First-principles data

compound & case & method & remark & ¹⁷O quadrupolar coupling constant C_Q [MHz] & η (EFG) \\
\hline
InGaZnO4 (amorphous, quench rate = 3 K/ps) & O atom (bonded to 2 In and 1 Ga; to 2 In, 1 Ga and 1 Zn without the defect; 3.00 Å from the defect) at interstitial H (charge -1; as a hydroxyl; nearest metals Ga at 2.6 Å, Ga at 2.6 Å, Zn at 3.1 Å, Zn at 3.1 Å and Zn at 3.2 Å) & r2SCAN & such values missed their lab check; a learned potential made the glass; metals trap two of the electrons, and in HSE06 such forms are almost never as stable as charge +1; includes a lasting rearrangement of the glass & 5.43 & 0.44 \\